formula  symmetry  case  method  remark  result  observed
orthorhombic Sn2SbVO6  No. 25  lattice fixed to that of Sn2SbNbO6  PBE  -  DOS near EF (about ±0.2 eV) 0.263 states/eV per atom; spin polarisation in the vicinity of the Fermi level 77.99 %; highest spin magnetic moment among all atomic sites 0.716 μB  -
SnMoS4  -  2D sheet  LDA  -  DOS near EF (about ±0.2 eV) 0.323 states/eV per atom  -
tetragonal FePt2Ni  No. 123  -  PBE  -  DOS near EF (about ±0.2 eV) 1.110 states/eV per atom; mean carrier speed at the Fermi energy 3.479 10⁵ m/s; spin polarisation in the vicinity of the Fermi level -45.70 %; highest spin magnetic moment among all atomic sites 2.960 μB  -
orthorhombic SbGa2P2As  No. 44  -  r2SCAN  -  DOS near EF (about ±0.2 eV) 0.394 states/eV per atom  -
trigonal Co3Cu2  No. 164  +3.6% [0001] uniaxial strain  PBEsol  -  DOS near EF (about ±0.2 eV) 0.715 states/eV per atom; spin polarisation in the vicinity of the Fermi level -52.64 %; highest spin magnetic moment among all atomic sites 1.572 μB; uniaxial stress (+ tensile, − compressive) 10.24 GPa  -
rhombohedral Nb5C2N3  No. 166  (0001) biaxial strain, ε∥ = +2.4%, ε⊥ = 0  rSCAN  -  DOS near EF (about ±0.2 eV) 0.443 states/eV per atom  -
TaNbP2  P-6m2  +1.5% biaxial strain in the (0001) plane  PBEsol  doubtful  DOS near EF (about ±0.2 eV) 0.197 states/eV per atom  -
A15 Nb3Au  -  -2% [111] uniaxial strain  PBEsol  doubtful: the average over energy may be far from the value at the Fermi level itself, and can even change the other way  DOS near EF (about ±0.2 eV) 1.361 states/eV per atom  -
bcc La  -  -  PBEsol  -  DOS near EF (about ±0.2 eV) 2.779 states/eV per atom; mean carrier speed at the Fermi energy 3.201 10⁵ m/s  -
rhombohedral BiNiO3  No. 161  (0001) biaxial strain, ε∥ = +1.6%, ε⊥ = 0  PBEsol  -  DOS near EF (about ±0.2 eV) 0.514 states/eV per atom; elastic strain energy 6.376 meV atom⁻¹; mean in-plane normal stress in the tension-positive convention 5.958 GPa  -
RhCuAl2  P4mm  -  r2SCAN  -  DOS near EF (about ±0.2 eV) 0.388 states/eV per atom; mean carrier speed at the Fermi energy 5.135 10⁵ m/s  -
cubic Au  No. 229  -  PBE  -  DOS near EF (about ±0.2 eV) 0.292 states/eV per atom; mean carrier speed at the Fermi energy 13.76 10⁵ m/s; elastic stiffness c11 133.8 GPa; elastic stiffness c12 143.1 GPa; elastic stiffness c44 55.50 GPa  -
RuIr  P4/mmm  -  PBE  -  DOS near EF (about ±0.2 eV) 0.948 states/eV per atom; mean carrier speed at the Fermi energy 6.678 10⁵ m/s  -
fcc Fe  No. 225  -  PBE  not the ground state  DOS near EF (about ±0.2 eV) 1.490 states/eV per atom; mean carrier speed at the Fermi energy 3.716 10⁵ m/s; spin polarisation in the vicinity of the Fermi level 18.84 %; Voigt–Reuss–Hill shear modulus 137.8 GPa; Hill Young's modulus EH 337.6 GPa; elastic stiffness c44 179.4 GPa  Young's modulus = 120 GPa (austenite (fcc), 1185 K, dynamic technique), C44 = 77 GPa (fcc, 1428 K); Fe (Im-3m): shear modulus = 81 GPa (industrial pure iron)
L12 ScIn3  -  lattice fixed to that of YIn3  rSCAN  -  DOS near EF (about ±0.2 eV) 0.500 states/eV per atom  -
monoclinic TiWGe2Si2  No. 5  -  LAK  -  DOS near EF (about ±0.2 eV) 0.332 states/eV per atom  -
trigonal Au2Cu  No. 164  biaxial ε∥ = -0.75%, (0001) plane  r2SCAN+D4  -  DOS near EF (about ±0.2 eV) 0.272 states/eV per atom; mean carrier speed at the Fermi energy 12.17 10⁵ m/s  -
hexagonal Ni2Si  -  -  r2SCAN  -  DOS near EF (about ±0.2 eV) 0.550 states/eV per atom  -
trigonal TiHfSe4  No. 164  -  vdW-DF-C09  -  DOS near EF (about ±0.2 eV) 0.159 states/eV per atom  -
TiMoS3Se  P3m1  -  LDA (VWN)  doubtful  DOS near EF (about ±0.2 eV) 0.218 states/eV per atom  -
NbMoS2Se2  P3m1  on the lattice of TiMoS2Se2  optB88-vdW  -  DOS near EF (about ±0.2 eV) 0.488 states/eV per atom  -
monoclinic SnSi3C2Ge2  No. 6  -  PBEsol  -  DOS near EF (about ±0.2 eV) 0.070 states/eV per atom  -
alpha-WP2  -  -  PBE  -  DOS near EF (about ±0.2 eV) 0.307 states/eV per atom  -
TiTaRe2  Pmmm  +2% biaxial strain in the (010) plane  PBEsol  -  DOS near EF (about ±0.2 eV) 0.514 states/eV per atom; elastic strain energy 14.48 meV atom⁻¹; mean in-plane normal stress in the tension-positive convention 7.533 GPa  -
rhombohedral TiAlO3  No. 161  +1% [1-100] uniaxial strain  PBEsol  -  DOS near EF (about ±0.2 eV) 0.503 states/eV per atom; spin polarisation in the vicinity of the Fermi level 99.63 %; highest spin magnetic moment among all atomic sites 0.679 μB; elastic strain energy 0.697 meV atom⁻¹; uniaxial stress (+ tensile, − compressive) 2.393 GPa  -
hexagonal NbWS2Se2  No. 187  2 GPa  r2SCAN  -  DOS near EF (about ±0.2 eV) 0.436 states/eV per atom  -
orthorhombic NbTiSi4  No. 22  -  PBEsol  -  DOS near EF (about ±0.2 eV) 0.257 states/eV per atom  -
Nb3Cl8  -  sheet, on the lattice of Nb3Br8  PBE  doubtful: the average over energy may be far from the value at the Fermi level itself, and can even change the other way  DOS near EF (about ±0.2 eV) 0.462 states/eV per atom  -
monoclinic HfTi4N5  No. 12  -  PBE  -  DOS near EF (about ±0.2 eV) 0.404 states/eV per atom  -
rhombohedral CoNiSi4  No. 166  -  r2SCAN+rVV10  -  DOS near EF (about ±0.2 eV) 0.165 states/eV per atom  -
cubic S  No. 221  -  AM05  -  DOS near EF (about ±0.2 eV) 0.440 states/eV per atom; mean carrier speed at the Fermi energy 15.11 10⁵ m/s  -
cubic fluorite SnO2  -  -  PBE  doubtful  DOS near EF (about ±0.2 eV) 0.015 states/eV per atom  -